- non-crystalline InGaZnO4 formed by cooling at 3 kelvin per picosecond, O atom (bonded to 3 In and 1 Zn; 3.40 Å from the defect) at interstitial H (charge -1; as a hydroxyl; nearest metals Ga at 2.4 Å, Zn at 2.5 Å, Zn at 2.9 Å, Zn at 2.9 Å and Ga at 3.1 Å): r2SCAN meta-GGA (remark: such values missed their lab check; a learned potential made the glass; metals trap two of the electrons, and in HSE06 such forms are almost never as stable as charge +1) electric quadrupole coupling constant C_Q of the O-17 nucleus 2.72 MHz, EFG asymmetry parameter η 0.54